DFT results

2H-WTe₂, 2D sheet, 2 layers | PBE | hole mass (harmonic mean over directions): 0.416 m_e
HfWO₄ in P4/mmm, No. 123, (101) surface, 5.7 Å film | PET-OMat-S (machine-learned potential) | surface energy: 1.02 J/m2
Si₅C in I-4m2, No. 119, (100) surface, 5.4 Å film, hydrogen-capped | r²SCAN | surface energy relative to the bulk and H2 molecules: -0.271 J/m²
Ga₅AlSiAs₅ in R3, No. 146, far pair | PBE+D3(BJ) (remark: doubtful: it includes the strain energy of another functional's geometry) | interaction energy of the pair (negative for attraction): 0.033 eV
ordered Ta₀.₅Nb₀.₅As₀.₅P₀.₅ in Imm2, No. 44, (010) surface, 10.2 Å film | PBEsol | work function: 4.67 eV
Cu₂NiSn in Cmcm, No. 63 | PBE | lattice constant a: 5.376 Å | lattice constant b: 9.623 Å | lattice constant c: 4.327 Å | density: 9.036 g/cm³ | mean distance to the nearest neighbour: 2.588 Å | shortest distance between two atoms: 2.531 Å
FeSe in P4/nmm, No. 129, 2D sheet, 1 layer | PBEsol (remark: doubtful) | calculated band gap: 0.00 eV
Li₃Bi in P6₃/mmc, No. 194, (0001) surface, 12.7 Å film | PBE (remark: doubtful: it includes the strain energy of another functional's geometry) | surface energy: 0.32 J/m2